{"formula": "oxygen vacancy near the SiO2/GaN(1-100) interface", "case": "0.7 Å into the amorphous SiO2 from interface 1, total charge 0, reaction: the O vacancy + H2 → 2 H on its cations", "xc": "r²SCAN", "remark": "one path at one site in one model; an end point may not be fully relaxed; more than one step, with one saddle converged; the path dips below its end; the end differs between HSE06 and r2SCAN; only H's modes are counted; not checked against measurements", "ΔZPE of the forward barrier for H [eV]": -0.004, "zero-point energy of the transition state minus that of the reactant state, with deuterium [eV]": -0.003, "change in reverse barrier height due to zero-point energy, H case [eV]": -0.072, "zero-point contribution to the barrier of the back reaction with deuterium [eV]": -0.051, "zero-point energy contribution to ΔE of reaction, with hydrogen [eV]": 0.068, "reaction-energy shift from zero-point motion for ²H [eV]": 0.048}
{"formula": "regular Al-Sn bond near the interface of an amorphous Al2O3 film on SnO(001)", "case": "0.7 Å into the SnO from interface 1, total charge +1, reaction: Al-H-Sn → Al-Sn + H on a nearby anion", "xc": "r²SCAN+rVV10", "remark": "one path at one site in one model; only H's modes are counted; not checked against measurements", "ΔZPE of the forward barrier for H [eV]": -0.078, "zero-point energy of the transition state minus that of the reactant state, with deuterium [eV]": -0.055, "change in reverse barrier height due to zero-point energy, H case [eV]": -0.169, "zero-point contribution to the barrier of the back reaction with deuterium [eV]": -0.120, "zero-point energy contribution to ΔE of reaction, with hydrogen [eV]": 0.091, "reaction-energy shift from zero-point motion for ²H [eV]": 0.064}
{"formula": "V_O near the a-La2O3/a-SiO2 interface", "case": "1.2 Å into the amorphous SiO2 from interface 1, total charge +1, reaction: Si-H-Si → Si-Si + H on a nearby anion", "xc": "r²SCAN", "remark": "one path at one site in one model; an end point may not be fully relaxed; the path dips below its end; the products have a lower arrangement; only H's modes are counted; not checked against measurements", "ΔZPE of the forward barrier for H [eV]": -0.067, "zero-point energy of the transition state minus that of the reactant state, with deuterium [eV]": -0.048, "change in reverse barrier height due to zero-point energy, H case [eV]": -0.147, "zero-point contribution to the barrier of the back reaction with deuterium [eV]": -0.104, "zero-point energy contribution to ΔE of reaction, with hydrogen [eV]": 0.080, "reaction-energy shift from zero-point motion for ²H [eV]": 0.057}
{"formula": "an O vacancy near the interface of monoclinic HfO2(001) on amorphous SiO2", "case": "0.5 Å into the monoclinic HfO2 from interface 2, total charge +2, reaction: H in the O vacancy + H on a nearby anion → the vacancy + H2", "xc": "r²SCAN", "remark": "one path at one site in one model; an end point may not be fully relaxed; more than one step, with one saddle converged; the path dips below its start; only H's modes are counted, with one too many at the saddle; not checked against measurements", "ΔZPE of the forward barrier for H [eV]": -0.029, "zero-point energy of the transition state minus that of the reactant state, with deuterium [eV]": -0.021, "change in reverse barrier height due to zero-point energy, H case [eV]": 0.047, "zero-point contribution to the barrier of the back reaction with deuterium [eV]": 0.033, "zero-point energy contribution to ΔE of reaction, with hydrogen [eV]": -0.076, "reaction-energy shift from zero-point motion for ²H [eV]": -0.054}
{"formula": "near-interface Ge dangling-bond defect backed by one Ge and two Si at SiO2 on relaxed Si0.5Ge0.5(001)", "case": "0.5 Å into the Si0.5Ge0.5 from interface 2, total charge 0, reaction: Ge-H → H in one of that atom's back bonds", "xc": "r²SCAN", "remark": "one path at one site in one model; the products have a lower arrangement; only H's modes are counted, with one too many at the saddle; the same calculation in HSE06 missed its lab check", "ΔZPE of the forward barrier for H [eV]": -0.051, "zero-point energy of the transition state minus that of the reactant state, with deuterium [eV]": -0.036, "change in reverse barrier height due to zero-point energy, H case [eV]": -0.019, "zero-point contribution to the barrier of the back reaction with deuterium [eV]": -0.014, "zero-point energy contribution to ΔE of reaction, with hydrogen [eV]": -0.031, "reaction-energy shift from zero-point motion for ²H [eV]": -0.022}
{"formula": "V_O near the a-HfO2/a-In3GaZn2O8 interface", "case": "2.0 Å into the amorphous In3GaZn2O8 from interface 2, total charge 0, reaction: the O vacancy + H2 → 2 H on its cations", "xc": "r²SCAN", "remark": "one path at one site in one model; only one step of a longer route, starting from an intermediate; only H's modes are counted; not checked against measurements", "ΔZPE of the forward barrier for H [eV]": -0.084, "zero-point energy of the transition state minus that of the reactant state, with deuterium [eV]": -0.059, "change in reverse barrier height due to zero-point energy, H case [eV]": -0.084, "zero-point contribution to the barrier of the back reaction with deuterium [eV]": -0.059}
{"formula": "O-vacancy defect near the Hf0.5Zr0.5O2(100) (orthorhombic)/SiO2 (amorphous) interface", "case": "1.8 Å into the amorphous SiO2 from interface 1, total charge 0, reaction: Si-Si + HF → Si-F + H-Si", "xc": "r²SCAN", "remark": "one path at one site in one model; an end point may not be fully relaxed; may include a change elsewhere in the stack; the path dips below its end; the products have a lower arrangement; only H's modes are counted; not checked against measurements", "ΔZPE of the forward barrier for H [eV]": -0.123, "zero-point energy of the transition state minus that of the reactant state, with deuterium [eV]": -0.087, "change in reverse barrier height due to zero-point energy, H case [eV]": -0.091, "zero-point contribution to the barrier of the back reaction with deuterium [eV]": -0.064, "zero-point energy contribution to ΔE of reaction, with hydrogen [eV]": -0.032, "reaction-energy shift from zero-point motion for ²H [eV]": -0.022}
{"formula": "a Ga dangling bond (backed by three As) near the interface of HfO2 on GaAs(110)", "case": "1.0 Å into the GaAs from interface 1, the upper (110) face of GaAs against HfO2, total charge +1, reaction: Ga-H + H in a bond of the channel → bare Ga + H2", "xc": "r²SCAN", "remark": "one path at one site in one model; the bonds that change differ from those named; only H's modes are counted; not checked against measurements", "ΔZPE of the forward barrier for H [eV]": -0.097, "zero-point energy of the transition state minus that of the reactant state, with deuterium [eV]": -0.068, "change in reverse barrier height due to zero-point energy, H case [eV]": -0.087, "zero-point contribution to the barrier of the back reaction with deuterium [eV]": -0.062, "zero-point energy contribution to ΔE of reaction, with hydrogen [eV]": -0.010, "reaction-energy shift from zero-point motion for ²H [eV]": -0.007}
{"formula": "a Ge dangling bond (backed by two Ge and one O) near the interface of Al2O3 on Ge(001)", "case": "0.9 Å into the Ge from interface 1, the upper (001) face of Ge against Al2O3, total charge 0, reaction: Ge• + HCl → Ge-Cl + H", "xc": "r²SCAN", "remark": "one path at one site in one model; the released atom ends up bonded, not free; only H's modes are counted, with one too many at the saddle; not checked against measurements", "ΔZPE of the forward barrier for H [eV]": -0.071, "zero-point energy of the transition state minus that of the reactant state, with deuterium [eV]": -0.051, "change in reverse barrier height due to zero-point energy, H case [eV]": -0.039, "zero-point contribution to the barrier of the back reaction with deuterium [eV]": -0.027, "zero-point energy contribution to ΔE of reaction, with hydrogen [eV]": -0.033, "reaction-energy shift from zero-point motion for ²H [eV]": -0.023}
{"formula": "Ge dangling bond back-bonded to three Ge atoms near the GeO2/Ge(110) interface", "case": "0.9 Å into the Ge from interface 1, total charge 0, reaction: Ge• + H2 → Ge-H + H", "xc": "r²SCAN", "remark": "one path at one site in one model; the released atom ends up bonded, not free; may include a change elsewhere in the stack; only H's modes are counted; not checked against measurements", "ΔZPE of the forward barrier for H [eV]": -0.088, "zero-point energy of the transition state minus that of the reactant state, with deuterium [eV]": -0.062, "change in reverse barrier height due to zero-point energy, H case [eV]": -0.123, "zero-point contribution to the barrier of the back reaction with deuterium [eV]": -0.087, "zero-point energy contribution to ΔE of reaction, with hydrogen [eV]": 0.035, "reaction-energy shift from zero-point motion for ²H [eV]": 0.025}
{"formula": "single O vacancy near where Al2O3 meets the In-terminated (001) face of InP", "case": "0.1 Å into the amorphous Al2O3 from interface 1, the upper cation-terminated (001) face of InP against Al2O3, total charge +2, reaction: H in the O vacancy + H on a nearby anion → the vacancy + H2", "xc": "r²SCAN", "remark": "one path at one site in one model; the reactants have a lower arrangement; only H's modes are counted; not checked against measurements", "ΔZPE of the forward barrier for H [eV]": -0.130, "zero-point energy of the transition state minus that of the reactant state, with deuterium [eV]": -0.092, "change in reverse barrier height due to zero-point energy, H case [eV]": -0.017, "zero-point contribution to the barrier of the back reaction with deuterium [eV]": -0.012, "zero-point energy contribution to ΔE of reaction, with hydrogen [eV]": -0.113, "reaction-energy shift from zero-point motion for ²H [eV]": -0.080}
{"formula": "an O vacancy near the interface of Al2O3 on Si(001)", "case": "0.5 Å into the amorphous Al2O3 from interface 2, the lower (001) face of Si against Al2O3, total charge +1, reaction: H in the O vacancy → the vacancy + H on a nearby anion", "xc": "r²SCAN", "remark": "one path at one site in one model; the products have a lower arrangement; only H's modes are counted; not checked against measurements", "ΔZPE of the forward barrier for H [eV]": -0.070, "zero-point energy of the transition state minus that of the reactant state, with deuterium [eV]": -0.049, "change in reverse barrier height due to zero-point energy, H case [eV]": -0.171, "zero-point contribution to the barrier of the back reaction with deuterium [eV]": -0.121, "zero-point energy contribution to ΔE of reaction, with hydrogen [eV]": 0.101, "reaction-energy shift from zero-point motion for ²H [eV]": 0.072}
{"formula": "Si dangling bond (Ge, O, Si back bonds) near the interface in HfO2/SiO2/Si0.5Ge0.5(001) strained to match Si", "case": "0.4 Å into the Si0.5Ge0.5 from interface 4, the lower (001) face of Si0.5Ge0.5 against SiO2, total charge -1, reaction: Si-H + H in a bond of the channel → bare Si + H2", "xc": "r²SCAN", "remark": "one path at one site in one model; the bonds that change differ from those named; only H's modes are counted; the same calculation in HSE06 missed its lab check", "ΔZPE of the forward barrier for H [eV]": -0.121, "zero-point energy of the transition state minus that of the reactant state, with deuterium [eV]": -0.086, "change in reverse barrier height due to zero-point energy, H case [eV]": -0.046, "zero-point contribution to the barrier of the back reaction with deuterium [eV]": -0.033, "zero-point energy contribution to ΔE of reaction, with hydrogen [eV]": -0.075, "reaction-energy shift from zero-point motion for ²H [eV]": -0.053}
{"formula": "*Rh(CH2CHCH2)3 → *Rh(CH2CHCH2)2(CH2CHCH) + *H over Rh(111)", "xc": "rev-vdW-DF2", "remark": "the barrier may be far too high, as the path may not begin at the reactant's lowest pose; it probably has a faster way to split", "ΔZPE‡ (forward) [eV]": -0.09}
{"formula": "Langmuir–Hinshelwood step Co(tmeda)Cl2* + SiCl3* → Co(tmeda)Cl* + SiCl4* on Si-terminated CoSi2(111)", "case": "tmeda: tetramethylethylenediamine", "xc": "rev-vdW-DF2", "remark": "close to its periodic image, so may depend on the cell's size; further bonds break past the saddle", "ΔZPE‡ (forward) [eV]": 0.00}
{"formula": "regular Hf–O bond near the HfSiO4/Si(001) interface", "case": "1.4 Å into the amorphous HfSiO4 from interface 1, the upper (001) face of Si against HfSiO4, total charge 0, reaction: Hf-O + H2 → Hf-H + H-O", "xc": "r²SCAN", "remark": "one path at one site in one model; only H's modes are counted; not checked against measurements", "ΔZPE of the forward barrier for H [eV]": 0.114, "zero-point energy of the transition state minus that of the reactant state, with deuterium [eV]": 0.081, "change in reverse barrier height due to zero-point energy, H case [eV]": -0.009, "zero-point contribution to the barrier of the back reaction with deuterium [eV]": -0.007, "zero-point energy contribution to ΔE of reaction, with hydrogen [eV]": 0.123, "reaction-energy shift from zero-point motion for ²H [eV]": 0.087}